La5SbS4 (Immm, orthorhombic) by r²SCAN+rVV10 → mean Bader basin volume (La) 23.1 Å³, mean Bader basin volume (Sb) 39.3 Å³, mean Bader basin volume (S) 29.2 Å³
CaAlSn2 intermetallic (I4/mmm, tetragonal) by DFT-r2SCAN → mean Bader basin volume (Ca) 15.4 Å³, mean Bader basin volume (Al) 15.2 Å³, mean Bader basin volume (Sn) 37.2 Å³
rubidium calcium tin bromide Rb3CaSn2Br9 (P-3m1, trigonal) by r²SCAN+rVV10 → mean Bader basin volume (Rb) 34.9 Å³, mean Bader basin volume (Ca) 13.1 Å³, mean Bader basin volume (Sn) 21.7 Å³, mean Bader basin volume (Br) 44.1 Å³
francium mercury hydride Fr2HgH4 (Pnma, orthorhombic) by DFT-r2SCAN → mean Bader basin volume (Fr) 45.1 Å³, mean Bader basin volume (Hg) 29.6 Å³, mean Bader basin volume (H) 13.6 Å³
cesium thallium arsenide Cs6TlAs3 (P21/m, monoclinic) by r²SCAN+rVV10 → mean Bader basin volume (Cs) 37.9 Å³, mean Bader basin volume (Tl) 31.4 Å³, mean Bader basin volume (As) 45.1 Å³
Pt5Ag (P4/mmm) by DFT-r2SCAN → mean Bader basin volume (Pt) 15.8 Å³, mean Bader basin volume (Ag) 14.7 Å³
Pd2ZrGa intermetallic (Fm-3m, cubic) by DFT-r2SCAN → mean Bader basin volume (Pd) 19.1 Å³, mean Bader basin volume (Zr) 12.9 Å³, mean Bader basin volume (Ga) 14.8 Å³
Zr6AgBi2 (P-62m) by DFT-r2SCAN → mean Bader basin volume (Zr) 19.4 Å³, mean Bader basin volume (Ag) 26.4 Å³, mean Bader basin volume (Bi) 32.8 Å³
MgCoRh2 intermetallic (P4/mmm, tetragonal) by DFT-r2SCAN → mean Bader basin volume (Mg) 5.1 Å³, mean Bader basin volume (Co) 10.6 Å³, mean Bader basin volume (Rh) 20.0 Å³
Sr6YSc(BO3)6 (R-3) by DFT-r2SCAN → mean Bader basin volume (Sr) 16.5 Å³, mean Bader basin volume (Y) 12.4 Å³, mean Bader basin volume (Sc) 8.1 Å³, mean Bader basin volume (B) 1.5 Å³, mean Bader basin volume (O) 15.2 Å³
K8Tl11 (R-3c) by DFT-r2SCAN → mean Bader basin volume (K) 28.0 Å³, mean Bader basin volume (Tl) 47.8 Å³
VWSb (I4/mmm) by r²SCAN+rVV10 → mean Bader basin volume (V) 10.8 Å³, mean Bader basin volume (W) 17.5 Å³, mean Bader basin volume (Sb) 29.1 Å³